Q: What does LDA give for orthorhombic Mo1 Se9 W2 [Cmmm]?
A: The density of states within about 0.4 eV of the Fermi level is 0.809 states/eV per atom.